Calculated properties

* rhombohedral YOF [R-3m], substitutional carbon on the fluorine site (CF): hybrid DFT (HSE06) (remark: the host's gap may be too narrow) charge-state transition level (+1/+3) referenced to the VBM 3.41 eV, charge-state transition level (+1/+3) under the CBM 3.22 eV, charge-state transition level (-1/+1) referenced to the VBM 3.97 eV, charge-state transition level (-1/+1) under the CBM 2.66 eV, charge-state transition level (-2/-1) referenced to the VBM 4.45 eV, charge-state transition level (-2/-1) under the CBM 2.17 eV
* Hf_Mo+V_Se defect complex in free-standing 2H-MoSe2 single layer: r2SCAN+rVV10 (remark: such values missed their lab check) charge-state transition level (-2/-1) referenced to the VBM 1.41 eV, charge-state transition level (-2/-1) under the CBM 0.16 eV, (-1/-2) charge transition level relative to the vacuum level -4.17 eV
* cubic Y2O3, hydrogen–nitrogen defect pair (H(i)–N(O)), ground-state structure at each charge state q: DD-r2SCAN (remark: the pair may not be bound; not checked against measurements) charge-state transition level (0/+3) referenced to the VBM 1.86 eV, d(ET − EV)/dp, +3/0 level -13 meV/GPa, pressure coefficient of EC − ε(+3/0) 42 meV/GPa
* GaN, substitutional silver on the gallium site (AgGa), total magnetic moment 1 μB for q = -1 and 0 μB for q = -2, metastable configuration at q = -1: hybrid DFT (HSE06) charge-state transition level (-2/-1) referenced to the VBM 1.86 eV, charge-state transition level (-2/-1) under the CBM 1.36 eV
* polar orthorhombic ZrO2, zinc at an interstitial site (Zn(i)): hybrid DFT (HSE06) (remark: a lower state may be missing; the host's gap may be too narrow; this method missed its lab check) charge-state transition level (0/+2) referenced to the VBM 4.30 eV, charge-state transition level (0/+2) under the CBM 1.23 eV
* rhombohedral Sb2Te3 [R-3m], substitutional tin on the tellurium site (SnTe), at the 6c position, 3 × Sb at ⟨d⟩ = 3.00 Å: DD-RSH-CAM + a hydrogenic model with r2SCAN's band mass (remark: an unsure finite-size correction; a lower state may be missing; spin-orbit coupling matters here, and is left out; this method missed its lab check) charge-state transition level (-1/0) referenced to the VBM 0.00 eV, charge-state transition level (-1/0) under the CBM 0.28 eV, charge-state transition level (-2/-1) referenced to the VBM 0.00 eV, charge-state transition level (-2/-1) under the CBM 0.28 eV
* adatom of S on free-standing monolayer MoS2 (2H) under 2% biaxial compression: rev-vdW-DF2 (remark: such values missed their lab check) charge-state transition level (-1/0) referenced to the VBM 2.06 eV, charge-state transition level (-1/0) under the CBM -0.25 eV, (0/-1) charge transition level relative to the vacuum level -4.01 eV
* bixbyite In2O3 [Ia-3], gold at an interstitial site (Au(i)): r2SCAN with HSE06 band edges (remark: a lower state may be missing; spin-orbit coupling matters here, and is left out; less sure for a partly filled d or f shell; an unsure finite-size correction; the host's gap may be too narrow) charge-state transition level (+2/+3) referenced to the VBM 0.68 eV, charge-state transition level (+2/+3) under the CBM 1.92 eV
* Cu2O [Pn-3m], zinc at an interstitial site (Zn(i)): G0W0@r2SCAN + r2SCAN relaxation energies (remark: a lower state may be missing; the guest may have taken a host atom's site; spin-orbit coupling matters here, and is left out; not converged with the cell's size; not checked against measurements) charge-state transition level (+1/+2) referenced to the VBM 0.34 eV
* single Zn impurity in carbon-doped silicon oxide (SiCOH) with 25% CH2 bridging, mean over the most stable site of each cell: DD-PBE0 on r2SCAN geometries (remark: not checked against measurements; the glass is a bond-switching model) charge-state transition level (+1/+2) referenced to the VBM 3.41 eV, charge-state transition level (0/+1) referenced to the VBM 3.42 eV
* rutile GeO2 [P42/mnm], interstitial Cl: DD-RSH-CAM (remark: a lower state may be missing; a charge may not be stable; the host's gap may be too wide; this method missed its lab check) charge-state transition level (+2/+3) referenced to the VBM 2.24 eV, charge-state transition level (+2/+3) under the CBM 3.00 eV, charge-state transition level (+1/+2) referenced to the VBM 2.30 eV, charge-state transition level (+1/+2) under the CBM 2.94 eV
* zinc-blende GeSi, substitutional chromium on the silicon site (CrSi): r2SCAN with HSE06 band edges (remark: less sure for a partly filled d or f shell; this method missed its lab check) charge-state transition level (-1/0) referenced to the VBM 0.77 eV, charge-state transition level (-1/0) under the CBM 0.33 eV
* InGaZnO4 [P2/m], S on O's site, with its cations ordered, on the O site with 2 Ga + 2 Zn neighbours at a mean 2.03 Å, net spin 0 μB at charge +2 and 1 μB at charge +1, in a metastable form at charge +2: DD-r2SCAN (remark: one charge is never the lowest (negative U)) charge-state transition level (+1/+2) referenced to the VBM 1.43 eV, charge-state transition level (+1/+2) under the CBM 2.65 eV
* interstitial Mo impurity in hydrogenated silicon nitride dielectric (amorphous SiN:H, [H] = 20 at.%), mean over the most stable site of each cell: DFT (r2SCAN) (remark: not checked against measurements; the glass is a bond-switching model; the guest binds to a flaw of the glass in some cells; charge or spin leaves the guest in some cells; inside a band) charge-state transition level (+3/+4) referenced to the VBM -0.53 eV
* β-Ga2O3, substitutional carbon on the oxygen site (CO), 3-fold Ga-coordinated O site, mean distance 1.87 Å, total magnetic moment 0 μB for q = 0 and 1 μB for q = -1: hybrid DFT (HSE06) charge-state transition level (-1/0) referenced to the VBM 3.69 eV, charge-state transition level (-1/0) under the CBM 0.52 eV
* freestanding monolayer h-BN with Pb substituted at the B site: r2SCAN+rVV10 + SOC (remark: such values missed their lab check) charge-state transition level (0/+1) referenced to the VBM -0.34 eV, (+1/0) charge transition level relative to the vacuum level -6.38 eV, charge-state transition level (-1/0) referenced to the VBM 1.68 eV, (0/-1) charge transition level relative to the vacuum level -4.36 eV